First-principles data

Formula & System & Theory & Remark & C_Q(¹⁷O) [MHz] & EFG tensor asymmetry \\
\hline
a-InGaZnO$_{4}$ (cooling rate 3 K/ps) & O atom (bonded to 1 In, 1 Ga and 2 Zn; 3.71 Å from the defect) at interstitial H (charge -1; as H on metal; nearest metals Zn at 1.7 Å, In at 2.0 Å, Ga at 2.4 Å, Zn at 3.0 Å and Ga at 3.1 Å) & DFT (r2SCAN) & such values missed their lab check; a learned potential made the glass; usually not the lowest form at this charge & -4.01 & 0.84 \\